First-principles data

Task: estimate the HISS result for the Be–vacancy complex (Be_Al–V_Al) in AlN (spin-polarized, total moment 1 μB at charge state -1 and 0 μB at charge state -2) (remark: the spin is unsure; may be a broken-symmetry spin state; the pair isn't bound at some charges; such values missed their lab check).
Answer: relaxation energy (charge -1, from the geometry of charge -2) 0.85 eV, Huang Rhys factor (charge -1, from the geometry of charge -2) 11, effective phonon energy (charge -1, along the -1/-2 configuration coordinate) 67 meV, relaxation energy (charge -2, from the geometry of charge -1) 0.87 eV, Huang Rhys factor (charge -2, from the geometry of charge -1) 11 and effective phonon energy (charge -2, along the -1/-2 configuration coordinate) 70 meV

Q: What does HISS give for interstitial H in amorphous In-Ga oxide (In:Ga = 1:5) (mean over sites, Fermi level at the conduction band minimum, against ½H2) (remark: a learned potential made the glass; not checked against measurements)?
A: The formation energy (charge +1) is 0.16 eV and the formation energy (charge -1, counting only the hydride at -1) is 0.46 eV.

Q: What does transition-state theory on r²SCAN+rVV10 give for a single Mo adatom atop a coherently strained Pd monolayer on Mo(110) (remark: not checked against measurements; functionals disagree on its spin; the added element's arrangement is assumed)?
A: The rate per path of hopping in the easiest direction (25 °C) is 1.5e+07 s⁻¹, the rate per path of hopping in the easiest direction (100 °C) is 1.7e+08 s⁻¹, the rate per path of hopping in the easiest direction (250 °C) is 2.6e+09 s⁻¹ and the rate per path of hopping in the easiest direction (400 °C) is 1.2e+10 s⁻¹.

Task: estimate the HSE06 on r²SCAN geometries result for an interstitial La in organosilicate glass (SiCOH) where methyl groups number one-third of the Si atoms (electron chemical potential at midgap) (remark: not checked against measurements; the glass is a bond-switching model; a higher charge may be more stable).
Answer: most stable charge state 1 e